crystal & case & theory & remark & result \\
\hline
6-cation-layer unsupported (112) slab of anatase TiO₂ (space group I41/amd) & lattice relaxed parallel to the surface, original as-cut areas, both faces bare & one-shot HSE06 on r2SCAN+rVV10 orbitals and geometries & not checked against measurements; one-shot gaps come out too wide in this compound; the k-mesh can miss a band edge & electron affinity referenced to the mean vacuum level of the two surfaces 4.67 eV; calculated band-gap energy (counting any surface states) 4.21 eV \\
gas-phase dissociative ionization e⁻ + AlCl2(OMe) → AlCl(OMe) + Cl⁺ + 2 e⁻ & - & r2SCAN-D4//ωB97X-D3(BJ) & not checked against measurements & thermodynamic energy threshold E_thr at 0 K 17.97 eV \\
a-InGaZnO₄ & Ga atom (bonded to 4 O; 3.84 Å from the defect) at interstitial H (charge +1; as a hydroxyl; nearest metals Ga at 2.4 Å, Zn at 2.5 Å, In at 2.7 Å, Ga at 2.8 Å and In at 3.1 Å) & DFT (r2SCAN) & not checked against measurements; a learned potential made the glass; without the cell's charged background, about 0.2 eV higher per unit of positive charge; with the core hole its sign may differ & ΔEB(Ga 1s, initial state) with respect to the pristine-film Ga average -0.07 eV; initial-state contribution to the Ga 1s binding energy shift, referenced to the same atom with no defect present 0.04 eV \\
3C-SiC & substitutional bismuth on the silicon site, 1×10²⁰ cm⁻³ of defects in the +1 charge state, neglecting phonon-carrier scattering & HSE06 (partly with r2SCAN force constants) + T-matrix and Boltzmann transport & the same calculation in r2SCAN missed its lab check on dopants that give free carriers; the defect's scattering is probably a little low; from a small supercell, whose images affect the defect strongly & LTC at room temperature with the defect modelled solely by changes in interatomic force constants 385 W/m-K \\
amorphous In-Ga-Zn oxide (In:Ga:Zn = 1:1:2) & defect-free & HSE06 on r2SCAN geometries & such values missed their lab check; a learned potential made the glass & mean size of the quadrupole coupling C_Q of ⁶⁷Zn (highest of 6 quenched samples) 24.3 MHz; scatter (1σ) of the mean size of the quadrupole coupling C_Q of ⁶⁷Zn (over 6 quenched samples) 1.3 MHz; mean size of the quadrupole coupling C_Q of ⁷¹Ga (mean over 6 quenched samples) 16.2 MHz; mean size of the quadrupole coupling C_Q of ⁷¹Ga (lowest of 6 quenched samples) 14.0 MHz; mean size of the quadrupole coupling C_Q of ⁷¹Ga (highest of 6 quenched samples) 17.6 MHz; scatter (1σ) of the mean size of the quadrupole coupling C_Q of ⁷¹Ga (over 6 quenched samples) 1.3 MHz \\
InGaZnO4 (R3m) with Al on 6.25% of the In sites (7.7×10²⁰ cm⁻³) & crystal with Ga and Zn in separate layers, periodic array of neutral dopants, at the undoped r2SCAN lattice, no spin-orbit coupling & LAK on r2SCAN geometries & not checked against measurements & v_doped/v_undoped (conduction band velocity, supercell folding corrected, at the filling level for one electron per dopant) 0.99; spectral weight of the unfolded conduction band at the level corresponding to one electron per dopant 99 %; relative Al weight in conduction-band states at the one-electron-per-dopant filling level 0.4 %; percentage contribution of the replaced atom to the undoped conduction band, at the level it would fill to if each dopant gave one electron 1.8 % \\
pristine (100) surface of TiN & reaction MoCl5 → MoCl5* (between the inhibitors) at a full inhibitor layer of benzotriazole (bound by benzotriazole → C6H4N3* + ½ H2; 5.0 per nm²), less one molecule per cell,, 1.78 nm² supercell & r2SCAN+rVV10 & not checked against measurements; its electronic state is in doubt; the adsorbed precursor is ionized, so this holds only at about one per cell; the top may be a constrained point on the way into the layer & transition-state energy relative to the adsorbed state 1.31 eV \\
the reaction CH3OH* → CH3* + OH* on Si-terminated C54-TiSi2(111) & - & harmonic transition-state theory on optB88-vdW//rev-vdW-DF2 & the same calculation in rev-vdW-DF2 missed its lab check on barriers; a structure isn't fully relaxed & lg(k_fwd/s⁻¹) at 200 °C 5.1; lg(k_fwd/s⁻¹) at 300 °C 6.7; lg(k_fwd/s⁻¹) at 400 °C 7.8; log10 of the site-normalized backward rate constant in s⁻¹ at unit coverages, 300 °C -4.3; log10 of the reactive uptake coefficient per gas-surface collision at T = 300 °C -5.7 \\
LaF3(0001) & ligand transfer F* + SiBr4 → Br* + SiFBr3, which hands Br to a top La atom (originally bonded to 9 F), 1.33 nm² cell & transition-state theory on RPBE//r2SCAN+rVV10 & r2SCAN+rVV10 missed its lab check on barriers & log10 of the pseudo-first-order rate constant in s⁻¹ per free site, from the gas at 1 Torr and 150 °C -12.2; log10 of the pseudo-first-order rate constant in s⁻¹ per free site, from the gas at 1 Torr and 250 °C -9.8; log10 of the pseudo-first-order rate constant in s⁻¹ per free site, from the gas at 1 Torr and 350 °C -8.1 \\
HfCp(NMe2)3 adsorbed on bare Ge(100), with buckled dimers (p(2×2)) & intact molecule, surface coverage 0.78 nm^-2 & r2SCAN+rVV10 & this method missed its lab check; partly dissociated, with a bond stretched by over 18% & binding energy to the surface (negative if bound) -1.95 eV \\
amorphous SiO₂ with 4.1×10¹⁴ OH/cm² & reaction O-H* + Hf(OiPr)4 → O-Hf(OiPr)3* + iPrOH (Hf(OiPr)4 = tetraisopropoxohafnium) at a full inhibitor layer of bis(dimethylamino)dimethylsilane (bound by SiMe2(NMe2)2 + H* → SiC4H12N* + C2H7N; 2.1 per nm²), less one molecule per cell,, 10 Pa gas pressure, 1.45 nm² cell & transition-state theory on r2SCAN+rVV10 & not checked against measurements; an unconfirmed saddle; one patch of a glass that a learned potential made; the reference layer relaxed to a lower form; the slab has a lower form; with estimated vibrations & log10 of the backward rate constant (s⁻¹) at 250 °C 6.0; lg of the reactive collision probability at the surface at 250 °C -0.1 \\
free-standing (101) slab of nonpolar orthorhombic (Pbcn) HfO₂ with 5 cation layers & clean slab, indexed to a 4.9 × 5.7 × 5.2 Å bulk cell & r2SCAN+rVV10 & not checked against measurements & surface energy σ (mean of both faces) 2.00 J/m²; ΔE vs. bulk monoclinic (P21/c) 1140.9 meV per cation; polymorph energy of the bulk from which the slab was cut, measured from the monoclinic (P21/c) bulk 120.4 meV per cation; abs(E_vac(top face) − E_vac(bottom face)) 0.00 eV \\